First-principles data

ZrF<sub>4</sub> on the bare copper (111) surface, 1.14 intact molecules per nm²
functional: r²SCAN+rVV10
remark: this method missed its lab check
energy of adsorption, negative when adsorption is favorable: -0.61 eV